Sn$_3$SiGe$_5$C$_9$ (space group P31m, trigonal) by PBE+SOC (remark: doubtful: it includes the strain energy of another functional's geometry) -> energy of mixing from SnSi2C3 and SnGe2C3 in the P3m1 structure -0.631 meV/atom